Simulation summary

- O vacancy with added H near the amorphous HfO<sub>2</sub>/amorphous SiO<sub>2</sub> interface, 0.3 Å into the amorphous HfO2 from interface 1: HSE06 (remark: one site in one model; a lower structure may be missing; the passivant doesn't stay bonded at the defect; includes a wider rearrangement of the stack; not checked against measurements) binding energy (positive if bound) relative to interstitial H 4.0 Å into the amorphous SiO2 (Fermi level at the VBM of amorphous HfO2) 0.54 eV